Simulation summary

## clean (0001) surface of ruthenium, reaction Ru(tmm)(CO)3 → Ru(tmm)(CO)2* + CO* (Ru(tmm)(CO)3 = tricarbonyl(trimethylenemethane)ruthenium) at a full inhibitor layer of diethyl disulfide (bound by Et2S2 → 2 C2H5S*; 2.5 per nm²), less one molecule per cell,, 10 Pa gas pressure, 1.57 nm² cell
transition-state theory on optB88-vdW//r2SCAN+rVV10 results
remark: not checked against measurements; from a constrained structure, not a true saddle; the inhibitors move aside, over an unknown barrier; with estimated vibrations
log10 of the site-normalised net rate (s⁻¹) at 150 °C, parallel reactions not considered: 4.2
log10 of the site-normalised net rate (s⁻¹) at 250 °C, parallel reactions not considered: 4.2
log10 of the site-normalised net rate (s⁻¹) at 350 °C, parallel reactions not considered: 4.1

## a-MoO₃ surface (4.1 OH nm⁻²) representing the native oxide of molybdenum, reaction [C2H3O2]* + Ru(tmm)(CO)3 → [C2H3O2]Ru(tmm)(CO)2* + CO (Ru(tmm)(CO)3 = tricarbonyl(trimethylenemethane)ruthenium) at a full inhibitor layer of acetic acid (bound by AcOH + OH* → C2H3O2* + H2O; 4.1 per nm²), 10 Pa gas pressure, 1.46 nm² cell
transition-state theory on r2SCAN+rVV10 results
remark: not checked against measurements; a structure isn't fully relaxed; from a constrained structure, not a true saddle; one patch of a glass that a learned potential made; the reference layer relaxed to a lower form; with estimated vibrations
log10 of the site-normalised net rate (s⁻¹) at 150 °C, parallel reactions not considered: -14.9
log10 of the site-normalised net rate (s⁻¹) at 250 °C, parallel reactions not considered: -12.0
log10 of the site-normalised net rate (s⁻¹) at 350 °C, parallel reactions not considered: -10.0

## OH-terminated monoclinic HfO₂(1̄11) (2.3 terminal and 2.3 bridging OH nm⁻²), reaction [C6H5N]H* + Hf(NMe2)4 → [C6H5N]Hf(NMe2)3* + HNMe2 (Hf(NMe2)4 = tetrakis(dimethylamido)hafnium) at a full inhibitor layer of aniline (bound by aniline + OH* → C6H6N* + H2O; 4.6 per nm²), less one molecule per cell,, 10 Pa gas pressure, 1.31 nm² cell
transition-state theory on HSE06-D3(BJ)//r2SCAN+rVV10 results
remark: not checked against measurements; from a constrained structure, not a true saddle; the final products' energy is unknown; with estimated vibrations
log10 of the site-normalised net rate (s⁻¹) at 150 °C, parallel reactions not considered: -48.3
log10 of the site-normalised net rate (s⁻¹) at 250 °C, parallel reactions not considered: -40.7
log10 of the site-normalised net rate (s⁻¹) at 350 °C, parallel reactions not considered: -35.6

## clean (111) surface of copper, reaction CoCp(CO)2 → Co(C5H5)(CO)* + CO* (CoCp(CO)2 = dicarbonyl(cyclopentadienyl)cobalt) at a full inhibitor layer of acetic acid (bound by AcOH → C2H3O2* + ½ H2; 6.7 per nm²), less one molecule per cell,, 10 Pa gas pressure, 1.48 nm² cell
transition-state theory on optB88-vdW//r2SCAN+rVV10 results
remark: not checked against measurements; the inhibitors move aside, over an unknown barrier; the product can fall back, so it assumes a further step that takes 1 s; with estimated vibrations
log10 of the site-normalised net rate (s⁻¹) at 150 °C, parallel reactions not considered: -22.6
log10 of the site-normalised net rate (s⁻¹) at 250 °C, parallel reactions not considered: -20.9
log10 of the site-normalised net rate (s⁻¹) at 350 °C, parallel reactions not considered: -19.6

## a-Al₂O₃ with a surface OH coverage of 7.2 per nm², reaction [C8H17O3P]H* + MoO2Cl2 → [C8H17O3P]MoO2Cl* + HCl at a full inhibitor layer of octylphosphonic acid (bound by OctPO3H2 → OctPO3H2*; 4.5 per nm²), 10 Pa gas pressure, 1.11 nm² cell
transition-state theory on r2SCAN+rVV10 results
remark: not checked against measurements; a chelated product may be lower; from a constrained structure, not a true saddle; one patch of a glass that a learned potential made; the constraint may raise the top; the products lie above the transition state; the reference layer relaxed to a lower form; the slab has a lower form; with estimated vibrations
log10 of the site-normalised net rate (s⁻¹) at 250 °C, parallel reactions not considered: -10.1
log10 of the site-normalised net rate (s⁻¹) at 400 °C, parallel reactions not considered: -7.6
log10 of the site-normalised net rate (s⁻¹) at 550 °C, parallel reactions not considered: -6.1

## β-Si3N4(0001) with 6.0 OH and 6.0 NH per nm², carrying the product of Ru(chd)(CO)3 → Ru(chd)(CO)2* + CO, reaction Ru(chd)(CO)2* + H2 → Ru(chd)(CO)2(H2) (which leaves the surface), 1.50 nm² cell, gas at 10 Pa
transition-state theory on optB88-vdW//r2SCAN+rVV10 results
remark: not checked against measurements; the reference surface relaxed to a lower form; the slab has a lower form
log10 of the site-normalised net rate (s⁻¹) at 150 °C, parallel reactions not considered: -0.4
log10 of the site-normalised net rate (s⁻¹) at 250 °C, parallel reactions not considered: 0.5
log10 of the site-normalised net rate (s⁻¹) at 350 °C, parallel reactions not considered: 1.1
log10 of the site-normalised net rate (s⁻¹) at 450 °C, parallel reactions not considered: 1.6

## amorphous WO₃ surface bearing 4.1 OH groups per square nanometer, a model of the native oxide on W metal, reaction MoO2(acac)2 → MoO2(acac)* + acac* (MoO2(acac)2 = bis(acetylacetonato)dioxomolybdenum), 10 Pa gas pressure, 1.46 nm² cell
transition-state theory on r2SCAN+rVV10 results
remark: this method missed its lab check on sticking probabilities; a higher saddle may lie on the way; an approximate top, which may be no true saddle; one patch of a glass that a learned potential made; the product can fall back, so it assumes a further step that takes 1 s; with estimated vibrations
log10 of the site-normalised net rate (s⁻¹) at 150 °C, parallel reactions not considered: 1.3
log10 of the site-normalised net rate (s⁻¹) at 250 °C, parallel reactions not considered: 1.2
log10 of the site-normalised net rate (s⁻¹) at 350 °C, parallel reactions not considered: -1.6
log10 of the site-normalised net rate (s⁻¹) at 450 °C, parallel reactions not considered: -3.8

## amorphous SiO2 with 4.1 OH per nm², reaction O-H* + Ru(EtCp)2 → O-Ru(EtCp)* + EtCpH (Ru(EtCp)2 = bis(ethylcyclopentadienyl)ruthenium) at a full inhibitor layer of 2,2,6,6-tetramethyl-3,5-heptanedione (enol) (bound by Hthd + OH* → C11H19O2* + H2O; 1.4 per nm²), less one molecule per cell,, 1.45 nm² cell, gas at 10 Pa
transition-state theory on rev-vdW-DF2//r2SCAN+rVV10 results
remark: not checked against measurements; one patch of a glass that a learned potential made; the product can fall back, so it assumes a further step that takes 1 s; the slab has a lower form; with estimated vibrations
log10 of the site-normalised net rate (s⁻¹) at 350 °C, parallel reactions not considered: -10.4

## (110)-oriented Mo with a (2×1) superstructure of O in threefold hollows (one O per two surface Mo atoms), reaction Hf(NMe2)4 → C8H23HfN4* + H* (by C-H scission, on the surface's metal atoms; Hf(NMe2)4 = tetrakis(dimethylamido)hafnium) at a full inhibitor layer of butanethiol (bound by BuSH → C4H9S* + ½ H2; 5.0 per nm²), 10 Pa gas pressure, 1.82 nm² cell
transition-state theory on rev-vdW-DF2//r2SCAN+rVV10 results
remark: not checked against measurements; a higher saddle may lie on the way; a product has no bond to the surface, and might desorb; an unconfirmed saddle; its electronic state is in doubt; with estimated vibrations
log10 of the site-normalised net rate (s⁻¹) at 150 °C, parallel reactions not considered: -48.3
log10 of the site-normalised net rate (s⁻¹) at 250 °C, parallel reactions not considered: -40.5
log10 of the site-normalised net rate (s⁻¹) at 350 °C, parallel reactions not considered: -35.2

## Si₀.₅Ge₀.₅(100)-(2×1):H (1 H per dimer atom), reaction Ge-H* + MoO2Cl2 → Ge-MoO2Cl* + HCl, 10 Pa gas pressure, 1.22 nm² cell
transition-state theory on rev-vdW-DF2//r2SCAN+rVV10 results
remark: this method missed its lab check on sticking probabilities; one random arrangement of the alloy; with estimated vibrations
log10 of the site-normalised net rate (s⁻¹) at 150 °C, parallel reactions not considered: -8.1
log10 of the site-normalised net rate (s⁻¹) at 250 °C, parallel reactions not considered: -6.6
log10 of the site-normalised net rate (s⁻¹) at 350 °C, parallel reactions not considered: -5.4
log10 of the site-normalised net rate (s⁻¹) at 450 °C, parallel reactions not considered: -4.6

## NiSi(010) (bare, space group Pnma, shortest axis b), reaction Hf(NMe2)4 → C8H23HfN4* + H* (by C-H scission; Hf(NMe2)4 = tetrakis(dimethylamido)hafnium) at a full inhibitor layer of aniline (bound by aniline → C6H6N* + H*; 2.7 per nm²), 10 Pa gas pressure, 1.13 nm² cell
transition-state theory on optB88-vdW//r2SCAN+rVV10 results
remark: not checked against measurements; assumes that the H is carried off; the slab has a lower form; with estimated vibrations
log10 of the site-normalised net rate (s⁻¹) at 150 °C, parallel reactions not considered: -11.3
log10 of the site-normalised net rate (s⁻¹) at 250 °C, parallel reactions not considered: -10.6
log10 of the site-normalised net rate (s⁻¹) at 350 °C, parallel reactions not considered: -10.2

## clean (111) surface of platinum, reaction MoO2(acac)2 → C10H13MoO6* + H* (by C-H scission; MoO2(acac)2 = bis(acetylacetonato)dioxomolybdenum), 10 Pa gas pressure, 1.67 nm² cell
transition-state theory on r2SCAN+rVV10 results
remark: this method missed its lab check on sticking probabilities; assumes that the H is carried off; its electronic state is in doubt
log10 of the site-normalised net rate (s⁻¹) at 150 °C, parallel reactions not considered: 4.1
log10 of the site-normalised net rate (s⁻¹) at 250 °C, parallel reactions not considered: 4.1
log10 of the site-normalised net rate (s⁻¹) at 350 °C, parallel reactions not considered: 4.1
log10 of the site-normalised net rate (s⁻¹) at 450 °C, parallel reactions not considered: 4.0

## bare TiN(100) surface, reaction Ru(EtCp)2 → C14H17Ru* + H* (by C-H scission, on the surface's metal atoms; Ru(EtCp)2 = bis(ethylcyclopentadienyl)ruthenium) at a full inhibitor layer of (dimethylamino)dimethyl(octyl)silane (bound by SiMe2(nOct)(NMe2) → SiC12H28N* + ½ H2; 1.1 per nm²), less one molecule per cell,, 10 Pa gas pressure, 1.78 nm² cell
transition-state theory on r2SCAN+rVV10 results
remark: not checked against measurements; assumes that the H is carried off; its electronic state is in doubt; with estimated vibrations
log10 of the site-normalised net rate (s⁻¹) at 150 °C, parallel reactions not considered: -3.4
log10 of the site-normalised net rate (s⁻¹) at 250 °C, parallel reactions not considered: -2.7
log10 of the site-normalised net rate (s⁻¹) at 350 °C, parallel reactions not considered: -2.4

## bare W(110), reaction WF6 → WF5* + F* at a full inhibitor layer of acetic acid (bound by AcOH → C2H3O2* + ½ H2; 7.4 per nm²), less one molecule per cell,, 1.48 nm² cell, gas at 10 Pa
transition-state theory on rev-vdW-DF2//r2SCAN+rVV10 results
remark: not checked against measurements; from a constrained structure, not a true saddle; the adsorbed precursor is ionized, so this holds only at about one per cell; the inhibitors move aside, over an unknown barrier; the product can fall back, so it assumes a further step that takes 1 s; with estimated vibrations
log10 of the site-normalised net rate (s⁻¹) at 250 °C, parallel reactions not considered: -16.0
log10 of the site-normalised net rate (s⁻¹) at 400 °C, parallel reactions not considered: -15.1
log10 of the site-normalised net rate (s⁻¹) at 550 °C, parallel reactions not considered: -14.6

## hydroxylated hexagonal La2O3(0001), with 10.0 OH per nm², reaction [C6H5N]H* + Hf(NMe2)4 → [C6H5N]Hf(NMe2)3* + HNMe2 (Hf(NMe2)4 = tetrakis(dimethylamido)hafnium) at a full inhibitor layer of aniline (bound by aniline + OH* → C6H6N* + H2O; 3.3 per nm²), less one molecule per cell,, 1.20 nm² cell, gas at 10 Pa
transition-state theory on ωB97M-V//r2SCAN+rVV10 results
remark: not checked against measurements; the slab has a lower form; the surface has many forms, and lower ones may exist; with estimated vibrations
log10 of the site-normalised net rate (s⁻¹) at 150 °C, parallel reactions not considered: -8.3
log10 of the site-normalised net rate (s⁻¹) at 250 °C, parallel reactions not considered: -7.6
log10 of the site-normalised net rate (s⁻¹) at 350 °C, parallel reactions not considered: -7.1

## O-MoO₂(acac)*-modified a-Ta₂O₅ (4.7 OH per square nanometre), the chemisorbed product of O-H* + MoO₂(acac)2 → O-MoO₂(acac)* + Hacac, reaction MoO2(acac)* + H2 → MoHO2* + Hacac, 10 Pa gas pressure, 1.27 nm² cell
transition-state theory on ωB97M-V//r2SCAN+rVV10 results
remark: not checked against measurements; one patch of a glass that a learned potential made; the precursor's own reaction is doubtful; the reference surface relaxed to a lower form; the slab has a lower form
log10 of the site-normalised net rate (s⁻¹) at 150 °C, parallel reactions not considered: -14.5
log10 of the site-normalised net rate (s⁻¹) at 250 °C, parallel reactions not considered: -11.2
log10 of the site-normalised net rate (s⁻¹) at 350 °C, parallel reactions not considered: -8.9
log10 of the site-normalised net rate (s⁻¹) at 450 °C, parallel reactions not considered: -7.3

## bare NiAl(110) surface, reaction MoO2Cl2 → MoO2Cl* + Cl* at a full inhibitor layer of aniline (bound by aniline → C6H6N* + ½ H2; 4.3 per nm²), 10 Pa gas pressure, 0.92 nm² cell
transition-state theory on r2SCAN+rVV10 results
remark: not checked against measurements; from a constrained structure, not a true saddle; other bonds change too; the inhibitors move aside, over an unknown barrier; the product can fall back, so it assumes a further step that takes 1 s; the top may be a constrained point on the way into the layer; with estimated vibrations
log10 of the site-normalised net rate (s⁻¹) at 250 °C, parallel reactions not considered: -11.3
log10 of the site-normalised net rate (s⁻¹) at 400 °C, parallel reactions not considered: -9.7
log10 of the site-normalised net rate (s⁻¹) at 550 °C, parallel reactions not considered: -10.4

## bare cubic TaN(100), distorted, reaction Ta(NMe2)5 → Ta(NMe2)4* + NMe2* (Ta(NMe2)5 = pentakis(dimethylamido)tantalum), 10 Pa gas pressure, 1.54 nm² cell
transition-state theory on r2SCAN+rVV10 results
remark: this method missed its lab check on sticking probabilities; a higher saddle may lie on the way; a structure isn't fully relaxed; the adsorbed molecule has a nearly broken bond; the ideal slab's distortion is peculiar to this cell; the saddle covers only part of the step; the saddle may be that of another motion
log10 of the site-normalised net rate (s⁻¹) at 150 °C, parallel reactions not considered: 4.1
log10 of the site-normalised net rate (s⁻¹) at 250 °C, parallel reactions not considered: 4.1
log10 of the site-normalised net rate (s⁻¹) at 350 °C, parallel reactions not considered: 4.0
log10 of the site-normalised net rate (s⁻¹) at 450 °C, parallel reactions not considered: 4.0

## Si(100)-(2×1):NH₂,H (one pair per dimer, NH₂ confined to one side of the dimer row), reaction N-H* + MoO2Cl2 → N-MoOCl2(OH)*, 10 Pa gas pressure, 1.18 nm² cell
transition-state theory on rev-vdW-DF2//r2SCAN+rVV10 results
remark: this method missed its lab check on sticking probabilities; a spin crossing wasn't calculated; other bonds change too; the product can fall back, so it assumes a further step that takes 1 s; the saddle may be that of another motion
log10 of the site-normalised net rate (s⁻¹) at 150 °C, parallel reactions not considered: -7.1
log10 of the site-normalised net rate (s⁻¹) at 250 °C, parallel reactions not considered: -5.7
log10 of the site-normalised net rate (s⁻¹) at 350 °C, parallel reactions not considered: -5.0
log10 of the site-normalised net rate (s⁻¹) at 450 °C, parallel reactions not considered: -5.9

## clean (0001) surface of cobalt, reaction Ru(tmm)(CO)3 → Ru(tmm)(CO)3* (between the inhibitors; Ru(tmm)(CO)3 = tricarbonyl(trimethylenemethane)ruthenium) at a full inhibitor layer of trimethoxy(propyl)silane (bound by Si(nPr)(OMe)3 → SiC6H15O3* + ½ H2; 1.4 per nm²), 10 Pa gas pressure, 1.47 nm² cell
transition-state theory on rev-vdW-DF2//r2SCAN+rVV10 results
remark: not checked against measurements; from a constrained structure, not a true saddle; the top may be a constrained point on the way into the layer; with estimated vibrations
log10 of the site-normalised net rate (s⁻¹) at 150 °C, parallel reactions not considered: -3.4
log10 of the site-normalised net rate (s⁻¹) at 250 °C, parallel reactions not considered: -2.9
log10 of the site-normalised net rate (s⁻¹) at 350 °C, parallel reactions not considered: -2.5

## Co native oxide surface model: wurtzite CoO(0001), 5.7 OH/nm², all bridging, reaction Ru(EtCp)2 → C14H17Ru* + H* (by C-H scission, and then H2O leaves to the gas; Ru(EtCp)2 = bis(ethylcyclopentadienyl)ruthenium) at a full inhibitor layer of (dimethylamino)trimethylsilane (bound by SiMe3(NMe2) + H* → SiC3H9* + C2H7N; 2.8 per nm²), 10 Pa gas pressure, 1.40 nm² cell
transition-state theory on optB88-vdW//r2SCAN+rVV10 results
remark: not checked against measurements; from a constrained structure, not a true saddle; the highest top is that of the by-product's leaving; the true top may be higher; this method nearly closes the oxide's gap; with estimated vibrations
log10 of the site-normalised net rate (s⁻¹) at 150 °C, parallel reactions not considered: -26.1
log10 of the site-normalised net rate (s⁻¹) at 250 °C, parallel reactions not considered: -21.3
log10 of the site-normalised net rate (s⁻¹) at 350 °C, parallel reactions not considered: -18.1

## hydroxylated (1̄11) surface of monoclinic ZrO₂, with 4.5 bridging OH groups per nm², reaction O-H* + HfCl4 → O-HfCl3* + HCl at a full inhibitor layer of acetic acid (bound by AcOH + OH* → C2H3O2* + H2O; 4.5 per nm²), less one molecule per cell,, 10 Pa gas pressure, 1.33 nm² cell
transition-state theory on r2SCAN+rVV10 results
remark: not checked against measurements; with estimated vibrations
log10 of the site-normalised net rate (s⁻¹) at 150 °C, parallel reactions not considered: 1.9
log10 of the site-normalised net rate (s⁻¹) at 250 °C, parallel reactions not considered: 4.0
log10 of the site-normalised net rate (s⁻¹) at 350 °C, parallel reactions not considered: 4.1